DFT results

We ran r²SCAN+rVV10 on the reaction [C6H13S]* + RuO4 → [C6H13S]ORuO3* at a full inhibitor layer of hexanethiol (bound by HexSH → C6H13S* + ½ H2; 5.7 per nm²) on bare Ru(0001) (1.57 nm² cell) (remark: not checked against measurements) and found that its energy of the adsorbed products relative to the separated reactants is -2.06 eV.
When N$_{2}$H$_{4}$* + Cl* -> NH$_{2}$NH* + HCl* on Ir (111) is calculated with harmonic transition-state theory on optB88-vdW//rev-vdW-DF2 (remark: the same calculation in rev-vdW-DF2 missed its lab check on barriers; a lower minimum lies just before the saddle), the log10 of the forward reaction rate per site in s⁻¹ at unit coverages and 200 °C is 4.2, the log10 of the forward reaction rate per site in s⁻¹ at unit coverages and 300 °C is 6.0 and the log10 of the forward reaction rate per site in s⁻¹ at unit coverages and 400 °C is 7.2.
When t-phase Hf$_{0.5}$Zr$_{0.5}$O$_{2}$ (P42/nmc) with 3.12% Mg (cation-site basis) and 1.56% compensating O vacancies (O-site basis) (film constrained in plane to the (001) net of the polar phase, biaxially strained by -3%, own lowest-energy orientation, alloy modeled by one Zr$_{16}$Hf$_{15}$MgO$_{63}$ SQS) is calculated with r²SCAN+rVV10 (remark: not checked against measurements), the computed band gap E$_{g}$ (counting any defect levels) is 4.52 eV.
We ran HSE06 on r²SCAN geometries on an In atom (bonded to 5 O; to 6 O without the defect; 2.61 Å from the defect) at interstitial H (charge +1; as a hydroxyl; nearest metals Zn at 2.3 Å, In at 2.6 Å, Ga at 2.7 Å, In at 2.7 Å and In at 2.9 Å) in amorphous In-Ga-Zn-O (In:Ga:Zn = 4:1:1) (remark: such values missed their lab check, which had only other elements; a learned potential made the glass; includes a lasting rearrangement of the glass) and found that its ¹¹⁵In quadrupole coupling C_Q (eQV_zz/h) is 213 MHz.
When a Mg-on-Hf substitution in monoclinic hafnium dioxide (P2$_{1}$/c) (total magnetization (μB): 0 for q = 0, 1 for q = -1) is calculated with HISS (remark: one charge is never the lowest (negative U); one vibration describes it poorly; such values missed their lab check), the effective phonon frequency ħΩ for charge state 0 in the 0/-1 configuration coordinate diagram is 91 meV, the Huang–Rhys factor for lattice relaxation after the charge-state change 0 → -1, evaluated in charge state -1 is 120 and the effective phonon frequency ħΩ for charge state -1 in the 0/-1 configuration coordinate diagram is 36 meV.
When magnesium metal (I4/mmm) is calculated with r²SCAN + Boltzmann transport (remark: in this method it relaxed into a higher symmetry; the lattice has imaginary phonons at 295 K in one or more functionals), the phonon-limited electrical resistivity along a at 673 K is 7.87 μΩ-cm, the ρ$_{ph}$ along the c axis at 673 K is 7.88 μΩ-cm and the orientationally averaged phonon-limited resistivity at 673 K is 7.87 μΩ-cm.
When gaseous IrOBr4⁺ (singlet, rearranged, cation of: tetrabromooxoiridium) is calculated with ωB97X-D3(BJ), the d(Ir–O) is 1.643 Å and the distance between the closest pair of iridium and bromine atoms is 2.324 Å.
We ran DD-r²SCAN on interstitial Si in β-trisilicon tetranitride (total magnetization (μB): 0 for q = -2, 1 for q = -3) and found that its ε(2-/3-) − E$_{v}$ is 5.53 eV and its E$_{c}$ − ε(2-/3-) is 1.42 eV.